{"formula": "pyrite-type palladium diselenide", "case": "(001) slab, 6.2 Å thick", "xc": "PBEsol", "remark": "doubtful: it includes the strain energy of another functional's geometry", "surface formation energy [J/m²]": 0.53}
{"formula": "Cu2GeSe3", "sg": "Cc", "case": "(010) surface, 11.8 Å film", "xc": "LDA", "remark": "doubtful: it includes the strain energy of another functional's geometry", "surface formation energy [J/m²]": 0.55}
{"formula": "Fe2CoNi", "sg": "No. 123", "case": "(110) slab, 3.6 Å thick", "xc": "MACE-MPA-0 (machine-learned potential)", "surface formation energy [J/m²]": 2.13}
{"formula": "MgGaN", "sg": "No. 129", "case": "(100) slab, 4.8 Å thick", "xc": "PBE", "remark": "doubtful: it includes the strain energy of another functional's geometry", "surface formation energy [J/m²]": 1.37}
{"formula": "TaWMo", "sg": "No. 42", "case": "(010) slab, 9.2 Å thick", "xc": "PET-OMAD-S (machine-learned potential)", "surface formation energy [J/m²]": 3.02}
{"formula": "calcium carbide (CaC2)", "sg": "No. 139", "case": "(001) slab, 6.3 Å thick", "xc": "PET-OMat-S (machine-learned potential)", "surface formation energy [J/m²]": 0.65}
{"formula": "AlNbO4", "sg": "Pbcn", "case": "(010) surface, 5.6 Å film", "xc": "r²SCAN", "surface formation energy [J/m²]": 0.85}
{"formula": "MgAl7", "sg": "No. 166", "case": "(11-20) slab, 5.8 Å thick", "xc": "MEAM (force field)", "surface formation energy [J/m²]": 0.85}
{"formula": "InAlO3", "sg": "No. 12", "case": "(001) slab, 11.7 Å thick", "xc": "PBE", "surface formation energy [J/m²]": 1.37}
{"formula": "dinickel boride (Ni2B)", "sg": "No. 140", "case": "(100) slab, 9.8 Å thick", "xc": "PET-OMat-S (machine-learned potential)", "surface formation energy [J/m²]": 2.69}
{"formula": "IrPtGe2", "sg": "No. 31", "case": "(100) slab, 7.3 Å thick", "xc": "PBE", "remark": "doubtful: it includes the strain energy of another functional's geometry", "surface formation energy [J/m²]": 1.51}
{"formula": "WMoSi4", "sg": "No. 123", "case": "(110) slab, 6.8 Å thick", "xc": "r²SCAN", "surface formation energy [J/m²]": 2.35}
{"formula": "HfWN2", "sg": "P-6m2", "case": "(11-20) surface, 7.3 Å film", "xc": "PBEsol", "surface formation energy [J/m²]": 1.21}
{"formula": "WGeSi", "sg": "No. 107", "case": "(100) slab, 6.5 Å thick", "xc": "PBEsol", "surface formation energy [J/m²]": 2.60}
{"formula": "cupric oxide (CuO)", "sg": "No. 131", "case": "(101) slab, 5.1 Å thick", "xc": "MACE-MPA-0 (machine-learned potential)", "surface formation energy [J/m²]": 0.41}
{"formula": "PdNiGe", "sg": "No. 129", "case": "(100) slab, 7.3 Å thick", "xc": "PET-OMAD-S (machine-learned potential)", "surface formation energy [J/m²]": 1.69}
{"formula": "Pb2SeTe", "sg": "No. 166", "case": "(11-20) slab, 4.4 Å thick", "xc": "PBE", "remark": "doubtful: it includes the strain energy of another functional's geometry", "surface formation energy [J/m²]": 0.17}
{"formula": "W2CO", "sg": "P3m1", "case": "(11-20) surface, 7.3 Å film", "xc": "PBE", "remark": "doubtful: it includes the strain energy of another functional's geometry", "surface formation energy [J/m²]": 0.85}
{"formula": "Pd2GeSi", "sg": "No. 31", "case": "(100) slab, 5.2 Å thick", "xc": "LDA", "remark": "doubtful: it includes the strain energy of another functional's geometry", "surface formation energy [J/m²]": 1.40}
{"formula": "TiZr2N3", "sg": "No. 164", "case": "(10-10) slab, 5.5 Å thick", "xc": "PBE", "surface formation energy [J/m²]": 2.47}
{"formula": "CaHfIrZn", "sg": "No. 216", "case": "(110) slab, 9.4 Å thick", "xc": "PBE", "remark": "doubtful: it includes the strain energy of another functional's geometry", "surface formation energy [J/m²]": 1.01}
{"formula": "iron (Fe)", "sg": "No. 225", "case": "(001) slab, 6.8 Å thick", "xc": "PBE", "remark": "doubtful: it includes the strain energy of another functional's geometry", "surface formation energy [J/m²]": 1.92, "measured": "Fe (bcc, Im-3m): mean surface energy 2.1 J/m²"}
{"formula": "CoAgAl2", "sg": "P4/mmm", "case": "(110) surface, 6.0 Å film", "xc": "LDA", "remark": "doubtful: it includes the strain energy of another functional's geometry", "surface formation energy [J/m²]": 1.76}
{"formula": "alpha-NaFeO2", "sg": "R-3m", "case": "(11-20) surface, 6.1 Å film", "xc": "PET-OMat-S (machine-learned potential)", "remark": "not the ground state", "surface formation energy [J/m²]": 1.61}
{"formula": "HfTiSi4", "sg": "No. 38", "case": "(010) slab, 7.2 Å thick", "xc": "LDA", "remark": "doubtful: it includes the strain energy of another functional's geometry", "surface formation energy [J/m²]": 2.28}
{"formula": "Ni2GeSi", "sg": "Pmc21", "case": "(010) surface, 11.5 Å film", "xc": "PET-OMat-S (machine-learned potential)", "surface formation energy [J/m²]": 1.79}
{"formula": "In2GaP3", "sg": "No. 156", "case": "(11-20) slab, 6.1 Å thick", "xc": "PBEsol", "surface formation energy [J/m²]": 0.74}
{"formula": "Ni2SeS", "sg": "P-6m2", "case": "(11-20) surface, 3.6 Å film", "xc": "PBE", "surface formation energy [J/m²]": 0.09}
{"formula": "HfTiGe2", "sg": "No. 38", "case": "(010) slab, 3.8 Å thick", "xc": "PBEsol", "surface formation energy [J/m²]": 1.88}
{"formula": "ZrNb2", "sg": "No. 69", "case": "(010) slab, 4.9 Å thick", "xc": "PET-OMAD-S (machine-learned potential)", "surface formation energy [J/m²]": 1.76}
{"formula": "W2MoSi6", "sg": "No. 21", "case": "(001) slab, 13.2 Å thick", "xc": "r²SCAN+D3(BJ)", "surface formation energy [J/m²]": 2.58}
{"formula": "WMo2", "sg": "No. 69", "case": "(001) slab, 13.3 Å thick", "xc": "EAM (force field)", "surface formation energy [J/m²]": 2.06}